Calculated properties

When CdCa2N2 [I4/mmm] is calculated with r²SCAN, the calculated least direct gap is 1.08 eV.